{"compound": "amorphous InGaZnO4 of low density (4.75 g/cm³)", "system": "O atom (neighbours Ga at 1.82 Å (which has 4 O), In at 2.09 Å (4 O), In at 2.13 Å (3 O); 3.35 Å from the defect) at an O vacancy holding one H (charge -1; as H on metal; the missing O was bonded to 1 In, 1 Ga and 1 Zn; nearest metals In at 2.0 Å, Zn at 2.0 Å, Ga at 2.0 Å, Ga at 3.0 Å and Zn at 3.7 Å)", "method": "r2SCAN", "remark": "such values missed their lab check; a learned potential made the glass; it may ionize in a larger cell; metals trap two of the electrons, and in HSE06 such forms are almost never as stable as charge +1", "oxygen-17 quadrupolar coupling C_Q [MHz]": 4.11, "quadrupolar asymmetry": 0.40}